r2SCAN+D3(BJ)-ATM run on La2PtZn3Ga4 intermetallic in No. 115, neutral interstitial Ga, 30 atoms per supercell finished: density of states N(E) averaged over approximately EF ± 0.4 eV = 0.325 states/eV per atom
PBEsol run on CaY2In9 intermetallic in No. 123 finished: density of states N(E) averaged over approximately EF ± 0.4 eV = 0.451 states/eV per atom
HSEsol run on TiMo3 intermetallic in No. 65, (010) surface plane, d_slab = 6.7 Å (remark: doubtful: it includes the strain energy of another functional's geometry) finished: surface formation energy = 3.2 J/m2
LDA run on Ga4GeSb2Te(100) surface in No. 121, d_slab = 6.0 Å (remark: doubtful: it includes the strain energy of another functional's geometry) finished: surface formation energy = 0.7 J/m2
SevenNet-0 (machine-learned potential) run on Fe6SiGe2(10-10) surface in No. 189, d_slab = 5.6 Å finished: surface formation energy = 1.6 J/m2
AM05 run on LaCoC2 in Cc, (010) surface, 10.8 Å film finished: E_vac − E_CBM = 2.5 eV
PET-OMAD-S (machine-learned potential) run on InPS2Se2 in No. 1, Si incorporated on the In sublattice, substitution level 1/6 finished: substitution energy E_sub = 0.4 eV
optB88-vdW run on PbBa2B6O12 in No. 148, La incorporated on the Ba sublattice, substitution level 1/4 finished: net spin magnetic moment per cell = 1.001 μ_B, largest local magnetic moment (spin contribution) = 0.234 μ_B
r2SCAN+rVV10 run on AgLaSrS2Te in No. 63, Bi incorporated on the Te sublattice, with 25% bismuth (remark: doubtful: the k-mesh, or the interpolation on it, may be too coarse) finished: net spin magnetic moment per cell = 0.333 μ_B, largest local magnetic moment (spin contribution) = 0.091 μ_B
HSEsol run on HfPd2Sn intermetallic, (110) film, roughly 9 Å in thickness, outermost Hf sites occupied by Mg finished: density of states N(E) averaged over approximately EF ± 0.2 eV = 0.408 states/eV per atom
r2SCAN run on GdLa2O3 in P-3m1, (10-10) surface, 12.2 Å film finished: magnetic moment = 1.2 μ_B/atom
PBEsol run on AuMn4C2As in No. 187, neutral vacant C site, 32-atom supercell, referenced to the pure elements finished: energy of formation = 1.3 eV